Simulation summary

We ran GGA-PBEsol on corundum-type Mg₄Ta₂O₉ (+2% biaxial strain in the (11-20) plane) and found that its effective mass of electrons is 1.27 m0.

When Cl4 Ge2 H2 (#14) is calculated with rVV10, the effective mass of electrons is 1.84 m0.

We ran TASK on NiAs-type MgTe (P63/mmc) (+4.5% biaxial strain in the (0001) plane) and found that its effective mass of electrons is 0.32 m0.

We ran GGA-PBEsol on Mg1 Se2 Zn1 (#160) and found that its effective mass of electrons is 0.13 m0.

We ran r2SCAN+D3(BJ) on Al4 Ge4 S1 Te3 (#6) and found that its effective mass of electrons is 0.25 m0.

When Au1 Br4 Cl2 Cs2 Cu1 (#139) (-1% uniaxial strain along [100]) is calculated with GGA-PBEsol, the effective mass of electrons is 0.26 m0.

When C₂H₆Zn (#14) is calculated with rVV10, the effective mass of electrons is 0.61 m0.

When As2 Ba1 O6 (#15) (+1.5% uniaxial strain along [001], other dimensions held) is calculated with r²SCAN, the effective mass of electrons is 0.51 m0.